formula	symmetry	system	functional	remark	result
Cu3NiTe4	P-43m	-	HSE	doubtful: the k-mesh, or the interpolation on it, may be too coarse	C11 38.38 GPa; C12 18.42 GPa; C44 -97.93 GPa
AuCNS	C2/c	-	GGA-PBEsol	-	formation energy from the elements 0.31 eV/atom
ordered Hf0.5Zr0.5Cl2Br2	P2	-	r2SCAN+D3(BJ)	-	D_calc 4.029 g cm⁻³; mean nearest-neighbour distance 2.472 Å; cell length a 6.194 Å; length of lattice vector c 6.310 Å; lattice parameter β (conventional cell) 103.7 deg; average distance from Hf to its 6 nearest neighbors 2.518 Å
SrInAlGe2	P3m1	-	r²SCAN	-	calculated energy gap 0.00 eV
InBiO2	R-3m	Pb replacing In, 1 in 7	HSE	doubtful	ΔE_sub 1.85 eV
HfAuIn	I4/mmm	neutral In-on-Hf antisite, 30-atom cell, from the pure elements	r²SCAN	-	E_form 1.00 eV
Sc3Rh2In3	P-62m	Zn replacing In, 1 in 9	HSE	-	density of states within about 0.4 eV of the Fermi energy 0.484 states/eV per atom
Au3InSb2	I4/mmm	(100) surface, 7.9 Å film	HSE	doubtful	density of states within about 0.2 eV of the Fermi energy 0.453 states/eV per atom
Ca3Mg7Ag4	C2/m	neutral Ca vacancy (14-fold site), 42-atom cell	r2SCAN+SOC	-	density of states within about 0.4 eV of the Fermi energy 0.492 states/eV per atom
Zr6VGa2	-	slab model of the (10-10) surface, about 13 Å thick (on the ordered crystal's own axes), with Al for the outermost Ga	HSE	-	calculated energy gap 0.00 eV
K2H2MnOF5	P21/m	S replacing O, 1 in 4	mBEEF	not the ground state	total spin moment per cell 16 μ_B; largest on-site spin moment 3.737 μ_B
BeZn2STe2(10-10) surface	P63mc	3.5 Å film	GGA-PBEsol	-	IP 5.21 eV
Co4P4Te3Se	Pc	-	HSE	-	average distance from Se to its 4 nearest neighbors 2.472 Å; average distance from Te to its 4 nearest neighbors 2.511 Å
Y4ON	F222	-	r²SCAN	-	density of states within about 0.4 eV of the Fermi energy 0.682 states/eV per atom; mixing enthalpy with respect to I41/amd Y2O and I41/amd Y2N -12.15 meV/atom
ordered In0.75Ga0.25Te0.125Se0.875	-	Cd replacing In (site 3 of 6) in a sheet, 1 in 12	r2SCAN+D3(BJ)	-	EA 5.59 eV
NbWSi3C5	P3m1	B replacing C (site 4 of 5), 1 in 20	HSE	-	density of states within about 0.4 eV of the Fermi energy 0.217 states/eV per atom